β-Ga2O3 (space group C2/m), (100) surface, 6.1 Å film | revPBE+D3(BJ) | surface energy 0.90 J/m2
MoGeSi (space group Pnma), neutral interstitial hydrogen, periodic cell with 24 atoms | DFT-PBE | electronic density of states near the Fermi level (within about 0.4 eV) 0.124 states/eV per atom
Sb₂SeSI₂ (space group Pmc2₁) | HSE06@PBE | theoretical band gap Eg 1.93 eV
(001) NbTa₂C₃ surface (space group Immm), 18.9 Å thick film | DFT-PBE | electronic density of states near the Fermi level (within about 0.2 eV) 0.378 states/eV per atom
ZnS (space group P3m1), indium-for-zinc substitution, substituted fraction x = 1/18 | DFT-PBE | largest on-site spin moment 0.240 μ_B
Ga₅AlAs₆ (space group P31m) | DFT-PBEsol | density ρ 4.965 g/cc | avg. NN distance rNN 2.459 angstrom | lattice parameter a 6.946 angstrom | lattice constant c 6.606 angstrom | average bond length from Ga to its 4 closest atoms 2.464 angstrom | average bond length from Al to its 4 closest atoms 2.459 angstrom
InAlMg₂ (space group P2/m) | DFT (LDA) | electronic density of states near the Fermi level (within about 0.4 eV) 0.407 states/eV per atom
Ba₂GeSi (space group Amm2), neutral antisite germanium on the silicon sublattice, periodic cell with 28 atoms | DFT-PBEsol | electronic density of states near the Fermi level (within about 0.4 eV) 0.440 states/eV per atom
(101) tetragonal Fe₂B surface, 4.8 Å thick film | MACE-MPA-0 (machine-learned potential) | surface energy 2.75 J/m2
MgZn2S3 (space group R3m) | HSEsol | theoretical Eg (direct) 3.519 eV
(0001) corundum-type Rh₂O₃ surface, 9.4 Å thick film | DFT-HSE06 | electron affinity χ 4.21 eV
KRbSe₃ (space group P1), arsenic-for-selenium substitution (site 2 of 4), substituted fraction x = 1/18 | DFT-PBEsol | substitution energy 1.69 eV